Simulation summary

BeZn₃Te₄ [P-43m], +1.5% biaxial strain parallel to (111), zero out-of-plane strain by r2SCAN => low-frequency dielectric constant 10.3
Ir₂Si [I4/mmm], in the unit cell of Pt₂Si by r2SCAN => frequency of the lowest Γ-point optical mode (negative values denote imaginary frequencies) 107.5 cm⁻¹
LiVSe₃ [Cm] by r²SCAN+D3(BJ)-ATM => frequency of the lowest Γ-point optical mode (negative values denote imaginary frequencies) 66.59 cm⁻¹
YAuSe₂ [R-3m], in the unit cell of YAuS₂ by r2SCAN => calculated VBM–CBM gap 1.63 eV
NaZn₂AlTe₄ [I-42m] by PBEsol => ΔHf -0.46 eV atom⁻¹
HfTi3Ge2C6 [P3m1] by r2SCAN (remark: doubtful) => average electron effective mass 0.83 m_e
Zr2N [P42/mnm], on the lattice of Ti2N by PBEsol => electronic density of states near the Fermi level (within about 0.2 eV) 0.511 states/eV per atom, direction-averaged Drude plasma frequency 5.648 eV, unscreened plasma energy in the basal plane 5.106 eV, intraband plasma frequency ωp (E ∥ c) 6.600 eV, mean ρ0 × λ over crystal directions 8.462 10⁻¹⁶ Ω m², basal-plane resistivity scaling figure of merit (ρ0λ) 10.21 10⁻¹⁶ Ω m²
Sr₂BiSb₂ [Immm], in the unit cell of Ba₂BiSb₂ by r2SCAN (remark: without LO-TO splitting) => ω_max(Γ) 120 cm⁻¹
In₂AlGaSe₄ [P1] by r²SCAN+D4 => ε∞ (isotropic average) 8.639, isotropically averaged refractive index n(λ → ∞) 2.939
Mn5Mo [C2/m] by PBEsol => magnetization M 0.78 μB per atom
CaPbSSe [R3m] by HLE17 => harmonic average of the effective mass of holes over crystal directions 0.387 m_e
Tl₂SnHg₂Te₄ [C2/m] by r2SCAN => theoretical density 7.857 g/cm3, mean nearest-neighbour distance 3.024 Å, unit-cell edge length a 16.82 Å, lattice parameter b 4.582 Å, c lattice constant 8.398 Å, β (conventional cell) 110.0 °
K₂CuF₂Br₂ [C2/m] by PBEsol (remark: without LO-TO splitting) => ω_max(Γ) 518 cm⁻¹
LaCuOTe [P4/nmm] by HISS (remark: without LO-TO splitting) => ω_max(Γ) 433 cm⁻¹
NbRe₄ [I4/mmm] by r2SCAN => bulk resistivity × MFP, c direction 7.223 10⁻¹⁶ Ω m²
TaPtCoAl [P4mm] by PBEsol => electronic density of states near the Fermi level (within about 0.2 eV) 0.559 states/eV per atom, Fermi-surface average of vF 3.531 10⁵ m/s, Hill shear modulus 110.4 GPa, polycrystalline Young's modulus (Hill) 285.7 GPa, second-order elastic constant C11 371.2 GPa, second-order elastic constant C12 147.9 GPa
Nb₂Co [I4/mcm], biaxially strained by +3% in the (110) plane by HSE06 => V/N 15.4 Å³ per atom
ZrTaSe₄ [C2/m] by vdW-DF-cx => calculated VBM–CBM gap 0.00 eV
MnCo2Ge [Fm-3m], -1.5% biaxial strain in the (001) plane by PBEsol => frequency of the lowest Γ-point optical mode (negative values denote imaginary frequencies) 221.7 cm⁻¹
cubic BAs [F-43m], uniaxially strained by -2% along [001] by HSE06 => calculated lowest direct bandgap 3.875 eV [measured: unstrained BAs (F-43m): smallest direct gap = 4.12 eV (298 K, ellipsometry)]
Ca₂Rh₃Ni [R-3m], uniaxially strained by -1% along [1-100] by r2SCAN => unit-cell edge length a 5.274 Å, c lattice constant 12.50 Å, theoretical density 7.354 g/cm3, mean nearest-neighbour distance 2.723 Å, minimum first-shell distance around Rh 2.579 Å, longest Rh bond length in the first coordination shell 2.665 Å
InGa₂As₃ [I-4m2] by r2SCAN => mean nearest-neighbour distance 2.495 Å, unit-cell edge length a 4.102 Å, c lattice constant 17.54 Å, average distance from the As site to its 4 nearest neighbors 2.520 Å
GaSiSb [P-3m1], in the unit cell of GaGeSb by PBEsol => electronic density of states near the Fermi level (within about 0.2 eV) 0.065 states/eV per atom
In4Ga2NPSb4 [Pmm2] by PET-OMat-S (machine-learned potential) => ΔHf 0.01 eV atom⁻¹